Computed values

a-InGaZnO4 (cooling rate 3 K/ps), In atom (bonded to 6 O; 3.88 Å from the defect) at an O vacancy (charge 0; the missing O was bonded to 2 In and 1 Ga; nearest metals Ga at 1.5 Å, In at 1.8 Å, In at 2.4 Å, Zn at 3.2 Å and Zn at 3.2 Å) / LAK on r2SCAN geometries (remark: such values missed their lab check, which had only other elements; a learned potential made the glass) / quadrupole coupling C_Q of ¹¹⁵In -207 MHz